compound, symmetry, system, functional, remark, VBM depth below vacuum [eV]
calcium nitride hydride, "R3̄m, #166", "(112̄0) surface plane, 14.1 Å thick film", r²SCAN+rVV10, -, 3.0
In₂PBi, "I4̄2d, #122", "(1 1 0) surface plane, 4.5 Å thick film", DFT (LDA), -, 5.0
NaCNS, "Pnma, #62", "(1 1 0) surface plane, 9.6 Å thick film", DFT-HSE06, -, 6.0
Ca2ZrO4, Pbam, "(100) surface, 14.2 Å film", rVV10, -, 5.9
CsUAgSe₃, "Cmcm, #63", "(1 1 0) surface plane, 4.0 Å thick film", DFT-r2SCAN, -, 4.3
InAlPSb, "R3m, #160", "(112̄0) surface plane, 8.4 Å thick film", r²SCAN+rVV10, -, 5.1
SrRhO₆I, "P312, #149", "(112̄0) surface plane, 10.4 Å thick film", BEEF-vdW, -, 5.8
MgBeSe₂, "I4̄2d, #122", "(1 1 0) surface plane, 4.0 Å thick film", DFT-r2SCAN, -, 6.5
LiCaCoH₆, "F4̄3m, #216", "(1 1 0) surface plane, 9.4 Å thick film", DFT-HSE06, -, 6.6
K3LaF6, C2/m, "(010) surface, 10.0 Å film", DFT-PBEsol, -, 7.3
TaMoSe₃Te, -, sheet, r²SCAN+rVV10, -, 5.4
BiAlO₃, "Pnma, #62", "(1 0 0) surface plane, 10.8 Å thick film", BEEF-vdW, -, 5.9
HfGeSe, P4/nmm, "(100) surface, 7.4 Å film", DFT-r2SCAN, -, 4.6
tin(IV) sulfide, -, "oxygen-for-sulfur substitution (O_S) in a sheet, site fraction 1/24", DFT (LDA), -, 6.8
Ga₂Al₃PAs₄, "Imm2, #44", "(0 1 0) surface plane, 8.0 Å thick film", mBEEF, -, 5.7
TiSnPtS₆, "R3, #146", "sheet, 1-layer-thick film", HSE06+D3, doubtful, 7.0